Simulation summary

r2SCAN+U predicts that a random alloy of SrMo0.5Ge0.5O3 [P4/mmm] has a mixing enthalpy ΔH_mix of -5.5 meV per atom, a symmetric Margules parameter W of -0.111 eV per shared site, a net spin magnetic moment per atom of 0.00 μB per atom, a mass per unit volume of 6.10 g/cm^3 and an excess volume relative to Vegard's law of 0.4 %.

r2SCAN meta-GGA gives a random solid solution of LaxSc1−xVO4 (x = 0.75) [I4_1/amd] a mixing enthalpy ΔH_mix of 23.4 meV per atom, a symmetric Margules parameter W of 0.747 eV per shared site, a mass per unit volume of 4.45 g/cm^3 and an excess volume relative to Vegard's law of 0.3 %.

r2SCAN+rVV10 gives a random solid solution of Ti3TeSe3 [C2/m] a mixing enthalpy ΔH_mix of 18.5 meV per atom, a symmetric Margules parameter W of 0.173 eV per shared site, a net spin magnetic moment per atom of 0.12 μB per atom, a mass per unit volume of 5.73 g/cm^3 and an excess volume relative to Vegard's law of 0.4 %.

r2SCAN+U gives a random solid solution of GdNixFe1−xO3 (x = 0.25) [Pnma] a mixing enthalpy ΔH_mix of 14.2 meV per atom, a symmetric Margules parameter W of 0.380 eV per shared site, a mass per unit volume of 7.62 g/cm^3 and an excess volume relative to Vegard's law of 0.3 %.

r2SCAN meta-GGA gives a random alloy of ZnSiAs1.25P0.75 [I-42d] a mixing enthalpy ΔH_mix of 6.9 meV per atom, a symmetric Margules parameter W of 0.059 eV per shared site, a mass per unit volume of 4.27 g/cm^3 and an excess volume relative to Vegard's law of -0.1 %.

r2SCAN+U predicts that a random solid solution of Ba5V1.25Co3.75O14 [C2/m] (remark: The cell didn't keep the structure that is given, since the atoms of one kind of site moved 0.35 Å together, so its values are those of a distorted form) has a mixing enthalpy ΔH_mix of -68.9 meV per atom, a symmetric Margules parameter W of -1.763 eV per shared site, a mass per unit volume of 5.92 g/cm^3 and an excess volume relative to Vegard's law of 0.1 %.

r2SCAN meta-GGA gives a random solid solution of (NbxFe1−x)2O5 (x = 0.875) [C2/c] a mixing enthalpy ΔH_mix of 24.0 meV per atom, a symmetric Margules parameter W of 0.768 eV per shared site, a net spin magnetic moment per atom of 0.00 μB per atom, a mass per unit volume of 5.21 g/cm^3 and an excess volume relative to Vegard's law of 0.2 %.

r2SCAN meta-GGA predicts that a random solid solution of GdxEr1−xVO4 (x = 0.25) [I4_1/amd] has a mixing enthalpy ΔH_mix of 1.4 meV per atom, a symmetric Margules parameter W of 0.046 eV per shared site, a net spin magnetic moment excluding Er 4f moments of 0.00 μB per atom, a mass per unit volume of 5.89 g/cm^3 and an excess volume relative to Vegard's law of 0.0 %.

r2SCAN+rVV10 gives a random solid solution of W(Te1−xSx)2 (x = 0.0335) [P6_3/mmc] a mixing enthalpy ΔH_mix of 4.2 meV per atom, a symmetric Margules parameter W of 0.197 eV per shared site, a mass per unit volume of 9.39 g/cm^3 and an excess volume relative to Vegard's law of 0.3 %.

r2SCAN meta-GGA predicts that a random alloy of Ta1.5Ti0.5GaC [P63/mmc] has a mixing enthalpy ΔH_mix of -31.4 meV per atom, a symmetric Margules parameter W of -0.335 eV per shared site, a mass per unit volume of 11.19 g/cm^3 and an excess volume relative to Vegard's law of -0.2 %.

r2SCAN+rVV10 predicts that a random alloy of Hg0.114Mg0.886Te [F-43m] has a mixing enthalpy ΔH_mix of 4.2 meV per atom, a symmetric Margules parameter W of 0.083 eV per shared site, a mass per unit volume of 4.26 g/cm^3 and an excess volume relative to Vegard's law of -0.1 %.

r2SCAN+rVV10 gives a random solid solution of PbTe1−xSx (x = 0.886) [Fm-3m] a mixing enthalpy ΔH_mix of 17.1 meV per atom, a symmetric Margules parameter W of 0.337 eV per shared site, a mass per unit volume of 7.66 g/cm^3 and an excess volume relative to Vegard's law of 0.2 %.

r2SCAN+U predicts that a random solid solution of WxRh1−xO2 (x = 0.25) [P4_2/mnm] has a mixing enthalpy ΔH_mix of -93.2 meV per atom, a symmetric Margules parameter W of -1.491 eV per shared site, a net spin magnetic moment per atom of 0.18 μB per atom, a mass per unit volume of 8.01 g/cm^3 and an excess volume relative to Vegard's law of 0.1 %.

r2SCAN+rVV10 predicts that a random alloy of Bi1.25Fe0.75S3 [Pnma] (remark: The cell didn't keep the structure that is given, since its atoms moved up to 1.2 Å from their sites and it was strained by 20%, so its values are those of a distorted form) has a mixing enthalpy ΔH_mix of 84.1 meV per atom, a symmetric Margules parameter W of 0.897 eV per shared site, a mass per unit volume of 5.35 g/cm^3 and an excess volume relative to Vegard's law of 12.7 %.

r2SCAN+rVV10 predicts that a random alloy of ZnIn2Se2Te2 [I-4] has a mixing enthalpy ΔH_mix of 13.3 meV per atom, a symmetric Margules parameter W of 0.093 eV per shared site, a mass per unit volume of 5.58 g/cm^3 and an excess volume relative to Vegard's law of 0.5 %.

r2SCAN meta-GGA gives a random alloy of Ta0.222Nb0.778Si2 [P6222] a mixing enthalpy ΔH_mix of -0.7 meV per atom, a symmetric Margules parameter W of -0.012 eV per shared site, a mass per unit volume of 6.43 g/cm^3 and an excess volume relative to Vegard's law of 0.0 %.

r2SCAN meta-GGA predicts that a random solid solution of SrxBa1−xWO4 (x = 0.5) [I4_1/a] has a mixing enthalpy ΔH_mix of 7.0 meV per atom, a symmetric Margules parameter W of 0.169 eV per shared site, a mass per unit volume of 6.34 g/cm^3 and an excess volume relative to Vegard's law of 0.1 %.

r2SCAN+rVV10 gives a random alloy of In0.5Ga0.5Se [P-6m2] a mixing enthalpy ΔH_mix of 13.0 meV per atom, a symmetric Margules parameter W of 0.104 eV per shared site, a mass per unit volume of 5.27 g/cm^3 and an excess volume relative to Vegard's law of 0.3 %.

r2SCAN meta-GGA predicts that a random alloy of Fe0.5Al0.5Pt3 [Pm-3m] has a mixing enthalpy ΔH_mix of 0.7 meV per atom, a symmetric Margules parameter W of 0.012 eV per shared site, a net spin magnetic moment per atom of 0.00 μB per atom, a mass per unit volume of 17.71 g/cm^3 and an excess volume relative to Vegard's law of 0.1 %.

r2SCAN+rVV10 gives a random solid solution of GexHg1−xTe (x = 0.733) [R3m] a mixing enthalpy ΔH_mix of 9.3 meV per atom, a symmetric Margules parameter W of 0.095 eV per shared site, a mass per unit volume of 7.15 g/cm^3 and an excess volume relative to Vegard's law of -0.2 %.

r2SCAN+U predicts that a random solid solution of VxTi1−xO2 (x = 0.625) [Pmma] (remark: The cell didn't keep the structure that is given, since the atoms of one kind of site moved 0.15 Å together, so its values are those of a distorted form) has a mixing enthalpy ΔH_mix of 10.2 meV per atom, a symmetric Margules parameter W of 0.131 eV per shared site, a net spin magnetic moment per atom of 0.21 μB per atom, a mass per unit volume of 4.49 g/cm^3 and an excess volume relative to Vegard's law of 0.1 %.

r2SCAN+rVV10 gives a random solid solution of PtTeSe [P-3m1] a mixing enthalpy ΔH_mix of 23.5 meV per atom, a symmetric Margules parameter W of 0.141 eV per shared site, a mass per unit volume of 9.60 g/cm^3 and an excess volume relative to Vegard's law of 0.5 %.

r2SCAN meta-GGA predicts that a random solid solution of CdSi(As1−xPx)2 (x = 0.893) [I-42d] has a mixing enthalpy ΔH_mix of 2.1 meV per atom, a symmetric Margules parameter W of 0.044 eV per shared site, a mass per unit volume of 4.09 g/cm^3 and an excess volume relative to Vegard's law of 0.0 %.

r2SCAN+rVV10 gives a random solid solution of Bi2Te2Se0.6S0.4 [R-3m] a mixing enthalpy ΔH_mix of 1.9 meV per atom, a symmetric Margules parameter W of 0.039 eV per shared site, a mass per unit volume of 7.49 g/cm^3 and an excess volume relative to Vegard's law of -0.2 %.

r2SCAN meta-GGA predicts that a random solid solution of Ir1−xPdx (x = 0.746) [Fm-3m] has a mixing enthalpy ΔH_mix of 93.2 meV per atom, a symmetric Margules parameter W of 0.492 eV per shared site, a net spin magnetic moment per atom of 0.13 μB per atom, a mass per unit volume of 14.5 g/cm^3 and an excess volume relative to Vegard's law of -0.6 %.

r2SCAN meta-GGA predicts that a random solid solution of CuAlxGa1−xSe2 (x = 0.875) [I-42d] has a mixing enthalpy ΔH_mix of 0.3 meV per atom, a symmetric Margules parameter W of 0.011 eV per shared site, a mass per unit volume of 4.87 g/cm^3 and an excess volume relative to Vegard's law of 0.0 %.

r2SCAN+rVV10 predicts that a random solid solution of CdxZn1−xSe (x = 0.743) [F-43m] has a mixing enthalpy ΔH_mix of 8.2 meV per atom, a symmetric Margules parameter W of 0.085 eV per shared site, a mass per unit volume of 5.57 g/cm^3 and an excess volume relative to Vegard's law of -0.2 %.

r2SCAN meta-GGA gives a random solid solution of (ZnxMg1−x)2PN3 (x = 0.1) [Cmc2_1] a mixing enthalpy ΔH_mix of 0.5 meV per atom, a symmetric Margules parameter W of 0.017 eV per shared site, a mass per unit volume of 3.34 g/cm^3 and an excess volume relative to Vegard's law of 0.0 %.

r2SCAN meta-GGA gives a random solid solution of La3Ir0.375Nb0.625O7 [Cmcm] a mixing enthalpy ΔH_mix of 0.0 meV per atom, a symmetric Margules parameter W of 0.001 eV per shared site, a mass per unit volume of 6.69 g/cm^3 and an excess volume relative to Vegard's law of 0.5 %.

r2SCAN meta-GGA gives a random solid solution of NbNixCr1−xP (x = 0.5) [Pnma] a mixing enthalpy ΔH_mix of 19.1 meV per atom, a symmetric Margules parameter W of 0.229 eV per shared site, a net spin magnetic moment per atom of 0.20 μB per atom, a mass per unit volume of 7.52 g/cm^3 and an excess volume relative to Vegard's law of -0.5 %.

r2SCAN meta-GGA gives a random solid solution of (YxBi1−x)2Ir2O7 (x = 0.25) [Fd-3m] a mixing enthalpy ΔH_mix of -7.0 meV per atom, a symmetric Margules parameter W of -0.204 eV per shared site, a net spin magnetic moment per atom of 0.00 μB per atom, a mass per unit volume of 10.44 g/cm^3 and an excess volume relative to Vegard's law of -0.2 %.

r2SCAN meta-GGA predicts that a random solid solution of PdxPt1−xSi (x = 0.25) [Pnma] has a mixing enthalpy ΔH_mix of -6.3 meV per atom, a symmetric Margules parameter W of -0.067 eV per shared site, a mass per unit volume of 11.13 g/cm^3 and an excess volume relative to Vegard's law of 0.0 %.